DFT results

hexagonal NbMoS2Se2 [P-6m2], Sb_Se, 1 of 8 replaced by PBE+D3(BJ) → electronic density of states near the Fermi level (within about 0.4 eV) 0.337 states/eV per atom
KMo2AgC2 [P-6m2], neutral Ag-on-C antisite, 24-atom cell by PBEsol → electronic density of states near the Fermi level (within about 0.4 eV) 0.550 states/eV per atom
TlGaSeTe, As_Te in a sheet, x_As = 11.1% by PBE+D3(BJ) → electronic density of states near the Fermi level (within about 0.4 eV) 0.119 states/eV per atom
TiNbC2 [P4/mmm] by PBEsol → electronic density of states near the Fermi level (within about 0.4 eV) 0.299 states/eV per atom
hexagonal Pd6Si2Ge [P-6] by PBEsol → electronic density of states near the Fermi level (within about 0.4 eV) 0.214 states/eV per atom, alloy formation enthalpy from the P-62m parent compounds Pd2Ge and Pd2Si -12.71 meV atom⁻¹
rhombohedral Ti3Cr2N5 [R-3m] by PBEsol (remark: not the ground state) → electronic density of states near the Fermi level (within about 0.4 eV) 0.508 states/eV per atom, spin polarisation in the vicinity of the Fermi level 20.77 %, max. atomic spin moment ms 2.378 μ_B
hexagonal La2Al2I [P6_3/mmc] by r2SCAN → electronic density of states near the Fermi level (within about 0.4 eV) 0.425 states/eV per atom
Pt2AuAg [P2/m], Ga substituting for Au, 25% Ga by PBE → electronic density of states near the Fermi level (within about 0.4 eV) 0.478 states/eV per atom